First-principles data

Y2Sc3AlN6 (space group C2), neutral missing yttrium atom (site 1 of 2), 48-site supercell; optB86b-vdW (remark: doubtful); net spin moment of the cell 1 μB
magnesium boron nitride (space group P6_3/mmc), germanium at the boron position, sublattice concentration 1/8; r2SCAN meta-GGA; net spin moment of the cell 1 μB; largest spin moment on one atom 0.192 μB
HfCl2Br2 (space group P2/c), S substituting for Br, 1 in 12; r2SCAN+D3(BJ); net spin moment of the cell 1 μB; largest spin moment on one atom 0.607 μB
MgCdZn2O4 (space group Pm), nitrogen at the oxygen position (next to 2 Cd, 1 Mg and 1 Zn), 12.5% N-doped; DFT (PBEsol); net spin moment of the cell 1 μB; largest spin moment on one atom 0.424 μB